| formula | space group | system | experimental value | theory | remark | result |
|---|---|---|---|---|---|---|
| ordered GaTe₀.₃₇₅Se₀.₆₂₅ | #8 | - | - | PET-OMAD-S+D3(BJ) (machine-learned potential) | - | B_0 36 GPa |
| Na₂CdSTe | #156 | (112̄0) surface plane, 11.4 Å slab | - | N12-SX | - | VBM depth below vacuum 5.02 eV |
| YCuMnTe₃ | #63 | two-dimensional structure, 2-layer stack | - | HSE06 | - | largest on-site spin moment 4.512 μ_B |
| Ba2PdGe | R3m | (11-20) surface, 9.0 Å film | - | r2SCAN | - | nearest-neighbor distance averaged over all atoms 2.873 angstrom; extent of the slab's atomic coordinates along the surface normal 6.853 angstrom; minimum atomic pair distance r_min 2.514 angstrom |
| WPdNi6 | P4/mmm | Pt substituting for Pd, 1 in 4 | - | optB88-vdW | doubtful: it includes the strain energy of another functional's geometry | substitution energy E_sub -0.28 eV |
| B3 beryllium sulphide | - | - | band gap 5.5 eV | PBE0 | - | calculated largest energy gap near the Fermi level 4.793 eV; calculated energy gap between occupied and unoccupied states 4.793 eV |
| TiNbAu | #129 | - | - | PET-MAD-S 1.6 (machine-learned potential) | without LO-TO splitting | ω_max(Γ) 229 cm⁻¹ |
| HgNO₃I | #62 | two-dimensional structure, number of layers: 1 | - | LDA | - | conduction band minimum below the vacuum level 4.21 eV |